First-principles data

We ran PET-OMAD-S (machine-learned potential) on TiNb3CN3 (#156) and found that its minimum optical phonon frequency ω_min at the Γ point (imaginary modes negative) is 110.7 cm⁻¹.
When MgSc2Fe (#123) ((001) plane strained biaxially by -2%) is calculated with SevenNet-0 (machine-learned potential), the minimum optical phonon frequency ω_min at the Γ point (imaginary modes negative) is 61.73 cm⁻¹.